Calculated properties

## AgNi2VS4 [P-42m], +2.4% uniaxial strain along [110], other dimensions held
LDA results
density of states within about 0.2 eV of the Fermi level: 0.777 states/eV per atom
spin polarisation near the Fermi level: -52.32 %
largest spin moment on one atom: 0.548 μB

## δ-AuSn [P63/mmc], biaxial ε∥ = -2.4%, (0001) plane
PBEsol+SOC results
density of states within about 0.2 eV of the Fermi level: 0.354 states/eV per atom
mean Fermi velocity: 10.88 10⁵ m/s

## Ag5Cu3 [P4/mmm], +0.75% uniaxial strain along [110]
PBEsol results
density of states within about 0.2 eV of the Fermi level: 0.277 states/eV per atom
energy relative to the unstrained cell: 0.260 meV/atom
uniaxial stress, positive in tension: 0.485 GPa

## orthorhombic Nb3Mo5 [Fmmm]
r2SCAN+SOC results
density of states within about 0.2 eV of the Fermi level: 0.474 states/eV per atom

## cubic Hf2RuAu [Fm-3m]
HSE06 results
density of states within about 0.2 eV of the Fermi level: 0.592 states/eV per atom
mean Fermi velocity: 5.151 10⁵ m/s
elastic constant C11: 176.8 GPa
elastic constant C12: 177.4 GPa
elastic constant C44: 65.19 GPa

## orthorhombic Mo2AlRh [Pmm2]
mBEEF results
density of states within about 0.2 eV of the Fermi level: 0.573 states/eV per atom
mean Fermi velocity: 3.807 10⁵ m/s

## CuAl2-type AgIn2, biaxial ε∥ = -3%, (001) plane
LDA (VWN) results
density of states within about 0.2 eV of the Fermi level: 0.387 states/eV per atom

## orthorhombic Ti2Mo2CN3 [Imm2]
PBEsol results
density of states within about 0.2 eV of the Fermi level: 0.583 states/eV per atom

## MnCoGa [I4mm]
HSE06 results
density of states within about 0.2 eV of the Fermi level: 0.223 states/eV per atom
spin polarisation near the Fermi level: -5.69 %
largest spin moment on one atom: 3.980 μB

## hexagonal Ca3CuAl3Si2 [P-62m]
PBEsol results
density of states within about 0.2 eV of the Fermi level: 0.261 states/eV per atom
shear modulus (Hill average): 56.30 GPa
Young's modulus (Hill average): 132.6 GPa
elastic constant C11: 131.6 GPa
elastic constant C12: 35.89 GPa
elastic constant C13: 35.44 GPa

## cubic Mg2PtAg [Fm-3m]
PBEsol results
density of states within about 0.2 eV of the Fermi level: 0.308 states/eV per atom
mean Fermi velocity: 10.58 10⁵ m/s
Drude plasma energy (mean over directions): 7.622 eV
resistivity times mean free path, ρλ (mean over directions): 9.286 10⁻¹⁶ Ω m²

## hexagonal WZrGe2 [P-6m2]
r²SCAN results
remark: doubtful
density of states within about 0.2 eV of the Fermi level: 0.548 states/eV per atom

## rhombohedral SrTaN2 [R-3m], in the CaTaN2 lattice
HSEsol+SOC results
density of states within about 0.2 eV of the Fermi level: 0.260 states/eV per atom
mean Fermi velocity: 7.101 10⁵ m/s

## tetragonal Mg4AuTl [I422]
r2SCAN+rVV10 results
density of states within about 0.2 eV of the Fermi level: 0.319 states/eV per atom

## Zr2TiGa [P4/mmm]
WC results
density of states within about 0.2 eV of the Fermi level: 0.871 states/eV per atom
mean Fermi velocity: 2.782 10⁵ m/s

## Ba2Ag3P [Pmm2]
LDA results
density of states within about 0.2 eV of the Fermi level: 0.421 states/eV per atom